{"formula": "the CsCl-type NiAl(110) / C11b MoSi2(110) junction", "case": "listed from the bottom up, matched at 8:5 surface cells, strained by up to 1.7%, each crystal's close-packed rows turned from the last one's by 24°", "xc": "r2SCAN + Landauer transport", "remark": "this method missed its lab check on sharp joins of pure metals; an idealized interface; sensitive to the cell, as the crystal has few channels", "specific resistance [fΩ m²]": 9.98, "mean probability of reflection for electrons arriving from the underlying NiAl [%]": 93.5, "⟨R⟩ from the top MoSi2 side [%]": 41.0, "specific Landauer conductance (per unit area) [×10¹⁵ S/m²]": 0.06744}
{"formula": "fcc Cu(111) / Ti-terminated C49 TiSi2(010) junction", "case": "bottom layer first, 16 lower to 7 upper surface cells, strain at most 0.5%, close-packed rows parallel", "xc": "LAK + Landauer transport", "remark": "the same calculation in r2SCAN missed its lab check on sharp joins of pure metals; an idealized interface", "specific resistance [fΩ m²]": 9.45, "mean reflection coefficient for electrons arriving from the bottom Cu layer [%]": 92.6, "⟨R⟩ from the top TiSi2 side [%]": 62.2, "specific Landauer conductance (per unit area) [×10¹⁵ S/m²]": 0.08195}
{"formula": "asymmetric 52.2° grain boundary (3 -4 0)/(2 -11 10) (Σ75) in fcc Al", "xc": "PBEsol + Landauer transport", "remark": "the same calculation in r2SCAN missed its lab check", "specific resistance [fΩ m²]": 0.382, "mean electron reflectivity seen from the (3 -4 0) grain [%]": 35.8, "mean electron reflectivity seen from the (2 -11 10) grain [%]": 35.6, "specific Landauer conductance (per unit area) [×10¹⁵ S/m²]": 0.9338}
{"formula": "the Σ5 (670)/(9-20)[001] asymmetric tilt grain boundary in fcc Ir", "xc": "PBEsol + Landauer transport", "remark": "the same calculation in r2SCAN missed its lab check", "specific resistance [fΩ m²]": 0.632, "mean electron reflectivity seen from the (670) grain [%]": 56.2, "mean electron reflectivity seen from the (9-20) grain [%]": 56.5, "specific Landauer conductance (per unit area) [×10¹⁵ S/m²]": 0.8921}
{"formula": "bcc W(110) / Ti-terminated C49 TiSi2(010) junction", "case": "bottom layer first, 9 lower to 5 upper surface cells, strain at most 1.8%, close-packed rows parallel", "xc": "PBEsol + Landauer transport", "remark": "the same calculation in r2SCAN missed its lab check on sharp joins of pure metals; an idealized interface; may not be converged; a lower structure may exist", "specific resistance [fΩ m²]": 10.3, "mean reflection coefficient for electrons arriving from the bottom W layer [%]": 91.4, "⟨R⟩ from the top TiSi2 side [%]": 66.6, "specific Landauer conductance (per unit area) [×10¹⁵ S/m²]": 0.07684}
{"formula": "fcc-Cu(111)/C40-NbSi2(0001) interface", "case": "bottom-to-top order, 4:1 surface-cell match, maximum strain 2.7%, 28° twist between close-packed rows of successive crystals", "xc": "LAK + Landauer transport", "remark": "the same calculation in r2SCAN missed its lab check on sharp joins of pure metals; an idealized interface", "specific resistance [fΩ m²]": 5.19, "mean reflection coefficient for electrons arriving from the bottom Cu layer [%]": 87.5, "⟨R⟩ from the top NbSi2 side [%]": 58.2, "specific Landauer conductance (per unit area) [×10¹⁵ S/m²]": 0.1404}
{"formula": "the bcc W(110) / 3.5 O atoms per nm² / bcc W(110) junction", "case": "listed from the bottom up, close-packed rows parallel", "xc": "PBEsol + SOC + Landauer transport", "remark": "the same calculation in r2SCAN missed its lab check on sharp joins of pure metals; an idealized interface", "specific resistance [fΩ m²]": 0.673, "⟨R⟩, average electron reflection probability [%]": 33.4, "specific Landauer conductance (per unit area) [×10¹⁵ S/m²]": 0.4967}
{"formula": "Ir(111) (fcc)/RuAl(110) (CsCl-type) contact", "case": "bottom layer first, 15 lower to 8 upper surface cells, strain at most 1.7%, close-packed rows parallel", "xc": "PBEsol + SOC + Landauer transport", "remark": "the same calculation in r2SCAN missed its lab check on sharp joins of pure metals; an idealized interface", "specific resistance [fΩ m²]": 1.08, "mean reflection coefficient for electrons arriving from the bottom Ir layer [%]": 67.5, "⟨R⟩ from the top RuAl side [%]": 57.0, "specific Landauer conductance (per unit area) [×10¹⁵ S/m²]": 0.5782}
{"formula": "the fcc Ir(111) / 4 atomic planes of bcc Nb(110) / fcc Ir(111) junction", "case": "listed from the bottom up, matched at 6:5:6 surface cells, strained by up to 0.8%, each crystal's close-packed rows turned from the last one's by 19° then 19°, the two leads aligned", "xc": "LAK + Landauer transport", "remark": "the same calculation in r2SCAN missed its lab check on sharp joins of pure metals; an idealized interface", "specific resistance [fΩ m²]": 1.54, "⟨R⟩, average electron reflection probability [%]": 74.1, "specific Landauer conductance (per unit area) [×10¹⁵ S/m²]": 0.4814}
{"formula": "hcp Ru(0001) / Si-terminated fluorite CoSi2(111) junction", "case": "bottom-to-top order, 13:7 surface-cell match, maximum strain 1%, 5° twist between close-packed rows of successive crystals", "xc": "PBEsol + Landauer transport", "remark": "the same calculation in r2SCAN missed its lab check on sharp joins of pure metals; an idealized interface", "specific resistance [fΩ m²]": 1.61, "mean reflection coefficient for electrons arriving from the bottom Ru layer [%]": 76.0, "⟨R⟩ from the top CoSi2 side [%]": 52.1, "specific Landauer conductance (per unit area) [×10¹⁵ S/m²]": 0.3989}
{"formula": "asymmetric 52.2° grain boundary (3 -4 0)/(2 -11 10) (Σ75) in CsCl-type NiAl", "xc": "r2SCAN + Landauer transport", "remark": "this method missed its lab check on pure metals' clean boundaries; may depend on the cell's size; a form of nearly equal energy has another resistance; may not be converged", "specific resistance [fΩ m²]": 0.720, "mean electron reflectivity seen from the (3 -4 0) grain [%]": 42.3, "mean electron reflectivity seen from the (2 -11 10) grain [%]": 42.8, "specific Landauer conductance (per unit area) [×10¹⁵ S/m²]": 0.5917}
{"formula": "hcp Re(0001)/fcc Rh(111) interface", "case": "stack given from the bottom up, maximum strain 1.3%, parallel close-packed rows", "xc": "PBEsol + SOC + Landauer transport", "remark": "the same calculation in r2SCAN missed its lab check; an idealized interface", "specific resistance [fΩ m²]": 1.68, "mean reflection coefficient for electrons arriving from the bottom Re layer [%]": 62.8, "R̄ (incident from top Rh) [%]": 79.9, "specific Landauer conductance (per unit area) [×10¹⁵ S/m²]": 0.4260}
{"formula": "fcc Cu(001) junction with an O areal density of 15.6 × 10¹⁸ m⁻² between the two Cu leads", "case": "stack order bottom → top, close-packed rows ∥", "xc": "LDA + Landauer transport", "remark": "the same calculation in r2SCAN missed its lab check on sharp joins of pure metals; an idealized interface; its magnetic state is unsure; a lower structure may exist", "specific resistance [fΩ m²]": 3.28, "⟨R⟩, average electron reflection probability [%]": 78.5, "specific Landauer conductance (per unit area) [×10¹⁵ S/m²]": 0.2397}
{"formula": "77° (1 0 0)/(3 -2 6) asymmetric grain boundary in MnP-type NiSi", "xc": "LAK + Landauer transport", "remark": "the same calculation in r2SCAN missed its lab check on pure metals' clean boundaries; a form of nearly equal energy has another resistance; may not be converged", "specific resistance [fΩ m²]": 2.41, "mean electron reflectivity seen from the (1 0 0) grain [%]": 61.0, "mean electron reflectivity seen from the (3 -2 6) grain [%]": 57.0, "specific Landauer conductance (per unit area) [×10¹⁵ S/m²]": 0.2452}
{"formula": "Σ75 (7-51)[11-2] symmetric tilt grain boundary in bcc Mo", "xc": "LAK + Landauer transport", "remark": "the same calculation in r2SCAN missed its lab check", "specific resistance [fΩ m²]": 0.713, "⟨R⟩, average electron reflection probability [%]": 44.8, "specific Landauer conductance (per unit area) [×10¹⁵ S/m²]": 0.6285}
{"formula": "Cl at 7.5 atoms per nm² sandwiched by MnP-type PtSi(010) on either side", "case": "stack order bottom → top, close-packed rows ∥", "xc": "r2SCAN + Landauer transport", "remark": "this method missed its lab check on sharp joins of pure metals; an idealized interface; a lower structure may exist", "specific resistance [fΩ m²]": 12.1, "⟨R⟩, average electron reflection probability [%]": 83.9, "specific Landauer conductance (per unit area) [×10¹⁵ S/m²]": 0.06932}
{"formula": "CsCl-type RhAl(110)–rock-salt TiN(111)–CsCl-type RhAl(110) trilayer with 7 atomic planes of Ti-terminated TiN", "case": "bottom/middle/top, surface cell ratio 6:10:6, ε_max = 1.7%, in-plane rotation of close-packed rows between adjacent crystals 19° (lower interface), 19° (upper interface)", "xc": "r2SCAN + Landauer transport", "remark": "this method missed its lab check on sharp joins of pure metals; an idealized interface", "specific resistance [fΩ m²]": 7.85, "⟨R⟩, average electron reflection probability [%]": 76.1, "specific Landauer conductance (per unit area) [×10¹⁵ S/m²]": 0.09695}
{"formula": "bcc W(110) / 4 atomic planes of bcc Ta(110) / fcc Cu(111) junction", "case": "bottom/middle/top, surface cell ratio 7:7:9, ε_max = 3.8%, in-plane rotation of close-packed rows between adjacent crystals 0° (lower interface), 6° (upper interface)", "xc": "LAK + Landauer transport", "remark": "the same calculation in r2SCAN missed its lab check on sharp joins of pure metals; an idealized interface", "specific resistance [fΩ m²]": 4.61, "mean reflection coefficient for electrons arriving from the bottom W layer [%]": 74.8, "R̄ (incident from top Cu) [%]": 84.5, "specific Landauer conductance (per unit area) [×10¹⁵ S/m²]": 0.1726}
{"formula": "the Si-terminated fluorite NiSi2(111) / 3.2 O atoms per nm² / Si-terminated fluorite NiSi2(111) junction", "case": "listed from the bottom up, close-packed rows parallel, the two leads twinned", "xc": "LAK + Landauer transport", "remark": "the same calculation in r2SCAN missed its lab check on sharp joins of pure metals; an idealized interface", "specific resistance [fΩ m²]": 6.98, "⟨R⟩, average electron reflection probability [%]": 79.4, "specific Landauer conductance (per unit area) [×10¹⁵ S/m²]": 0.1137}
{"formula": "the (10-11)[1-210] symmetric tilt grain boundary in hcp Os", "xc": "PBEsol + SOC + Landauer transport", "remark": "the same calculation in r2SCAN missed its lab check", "specific resistance [fΩ m²]": 0.389, "⟨R⟩, average electron reflection probability [%]": 33.3, "specific Landauer conductance (per unit area) [×10¹⁵ S/m²]": 0.8553}
{"formula": "(32-53) TB in hcp-Ru", "xc": "r2SCAN + Landauer transport", "remark": "this method missed its lab check", "specific resistance [fΩ m²]": 0.669, "⟨R⟩, average electron reflection probability [%]": 51.5, "specific Landauer conductance (per unit area) [×10¹⁵ S/m²]": 0.7708}
{"formula": "junction formed by CsCl-type RuAl(110) on bcc Mo(110)", "case": "bottom-to-top order, 11:6 surface-cell match, maximum strain 0.6%, 9° twist between close-packed rows of successive crystals", "xc": "r2SCAN + Landauer transport", "remark": "this method missed its lab check on sharp joins of pure metals; an idealized interface; it has moments that may be an artifact", "specific resistance [fΩ m²]": 1.18, "mean reflection coefficient for electrons arriving from the bottom Mo layer [%]": 56.5, "⟨R⟩ from the top RuAl side [%]": 62.8, "specific Landauer conductance (per unit area) [×10¹⁵ S/m²]": 0.5047}
{"formula": "Ru-substituted (Al site) asymmetric 52.2° Σ75 (3 -4 0)/(2 -11 10) boundary in RuAl (CsCl type)", "case": "minimum-energy configuration among those tested, 5.99 antisite atoms/nm²", "xc": "r2SCAN + Landauer transport", "remark": "this method missed its lab check on pure metals' clean boundaries; without spin, though a magnetic state lies lower", "specific resistance [fΩ m²]": 1.71, "mean electron reflectivity seen from the (3 -4 0) grain [%]": 69.9, "mean electron reflectivity seen from the (2 -11 10) grain [%]": 70.0, "specific Landauer conductance (per unit area) [×10¹⁵ S/m²]": 0.4088}
{"formula": "Σ25 (430)[001] symmetric tilt grain boundary in CsCl-type IrAl", "xc": "PBEsol + Landauer transport", "remark": "the same calculation in r2SCAN missed its lab check on pure metals' clean boundaries; a lower structure may exist; may not be converged", "specific resistance [fΩ m²]": 4.24, "⟨R⟩, average electron reflection probability [%]": 58.0, "specific Landauer conductance (per unit area) [×10¹⁵ S/m²]": 0.1368}
{"formula": "Σ37 (743)[-111] symmetric tilt grain boundary in bcc Ta", "xc": "PBEsol + Landauer transport", "remark": "the same calculation in r2SCAN missed its lab check; may include another fault beside the boundary; may depend on the cell's size; the boundary changed form in its last relaxation", "specific resistance [fΩ m²]": 0.546, "⟨R⟩, average electron reflection probability [%]": 49.2, "specific Landauer conductance (per unit area) [×10¹⁵ S/m²]": 0.9012}
{"formula": "fcc-Cu(111)/C49-HfSi2(001) interface", "case": "bottom-to-top order, 19:4 surface-cell match, maximum strain 1.9%, 1° twist between close-packed rows of successive crystals", "xc": "PBEsol + SOC + Landauer transport", "remark": "the same calculation in r2SCAN missed its lab check on sharp joins of pure metals; an idealized interface; may not be converged", "specific resistance [fΩ m²]": 5.19, "mean reflection coefficient for electrons arriving from the bottom Cu layer [%]": 87.0, "⟨R⟩ from the top HfSi2 side [%]": 64.3, "specific Landauer conductance (per unit area) [×10¹⁵ S/m²]": 0.1457}
{"formula": "the bcc Mo(110) / L12 Zr3Al(111) junction", "case": "listed from the bottom up, matched at 18:4 surface cells, strained by up to 2.3%, close-packed rows parallel", "xc": "r2SCAN + Landauer transport", "remark": "this method missed its lab check on sharp joins of pure metals; an idealized interface", "specific resistance [fΩ m²]": 1.79, "mean reflection coefficient for electrons arriving from the bottom Mo layer [%]": 72.4, "⟨R⟩ from the top Zr3Al side [%]": 39.5, "specific Landauer conductance (per unit area) [×10¹⁵ S/m²]": 0.3135}
{"formula": "O at 3.2 atoms per nm² sandwiched by CsCl-type RhAl(110) on either side", "case": "stack order bottom → top, close-packed rows ∥", "xc": "r2SCAN + Landauer transport", "remark": "this method missed its lab check on sharp joins of pure metals; an idealized interface", "specific resistance [fΩ m²]": 3.44, "⟨R⟩, average electron reflection probability [%]": 58.8, "specific Landauer conductance (per unit area) [×10¹⁵ S/m²]": 0.1708}
{"formula": "the bcc Mo(110) / about 7 Å of melt-quenched MoO2 / fcc Cu(111) junction", "case": "the lowest in energy of 3 small samples, listed from the bottom up, matched at 11:14 surface cells, strained by up to 1.7%, each crystal's close-packed rows turned from the last one's by 4°", "xc": "LDA + Landauer transport", "remark": "the same calculation in r2SCAN missed its lab check on sharp joins of pure metals; a learned potential made the glass; the film has reacted with the leads; its magnetic state is unsure", "specific resistance [fΩ m²]": 4.63, "mean reflection coefficient for electrons arriving from the bottom Mo layer [%]": 85.0, "R̄ (incident from top Cu) [%]": 83.7, "specific Landauer conductance (per unit area) [×10¹⁵ S/m²]": 0.1821}
{"formula": "CsCl-type RhAl(110)–rock-salt TaN(111)–CsCl-type RhAl(110) trilayer with 7 atomic planes of Ta-terminated TaN", "case": "bottom/middle/top, surface cell ratio 8:12:8, ε_max = 2.9%, in-plane rotation of close-packed rows between adjacent crystals 7° (lower interface), 7° (upper interface)", "xc": "r2SCAN + Landauer transport", "remark": "this method missed its lab check on sharp joins of pure metals; an idealized interface; a layer is distorted or partly rebuilt", "specific resistance [fΩ m²]": 11.9, "⟨R⟩, average electron reflection probability [%]": 82.6, "specific Landauer conductance (per unit area) [×10¹⁵ S/m²]": 0.06952}
{"formula": "Σ5 (210) twin boundary in B20 CoSi", "xc": "PBEsol + Landauer transport", "remark": "the same calculation in r2SCAN missed its lab check on pure metals' clean boundaries; sensitive to the cell, as the crystal has few channels; its magnetic state is unsure", "specific resistance [fΩ m²]": 32.2, "⟨R⟩, average electron reflection probability [%]": 70.9, "specific Landauer conductance (per unit area) [×10¹⁵ S/m²]": 0.02198}
{"formula": "the (11-21) twin boundary in WC-type TaN", "xc": "PBEsol + Landauer transport", "remark": "the same calculation in r2SCAN missed its lab check on pure metals' clean boundaries; sensitive to the cell, as the crystal has few channels", "specific resistance [fΩ m²]": 45.7, "⟨R⟩, average electron reflection probability [%]": 66.4, "specific Landauer conductance (per unit area) [×10¹⁵ S/m²]": 0.01451}